First-principles data

Pd2AuHg (P4/mmm), (111) surface, sites: 1 / RPA, on RPBE's structures / RPA adsorption energy of OH 0.80 eV
Au2Ge3Si2 (No. 51), (001) slab, sites: 1 / RPA, on RPBE's structures / RPA adsorption energy of OH 0.83 eV
HfCu2As2 (P-3m1), (0001) surface, sites: 1 / RPA, on RPBE's structures / RPA adsorption energy of OH 1.29 eV
scandium titanium copper arsenide (ScTiCu2As3) (No. 160), (0001) slab, sites: 1 / RPA, on RPBE's structures / RPA adsorption energy of OH 0.62 eV
intermetallic PdAg (No. 166), (0001) slab, sites: 1 / RPA, on RPBE's structures / RPA adsorption energy of OH 0.63 eV
Ag7Au11In2 (R-3m), (0001) surface / RPA, on RPBE's structures / RPA adsorption energy of OH 1.01 eV
intermetallic Pt3CuAg2 (No. 166), (0001) slab / RPA, on RPBE's structures / RPA adsorption energy of OH 0.73 eV / O adsorption energy (RPA) 1.19 eV / atomic oxygen adsorption energy minus OH adsorption energy within the random-phase approximation (RPA) 0.46 eV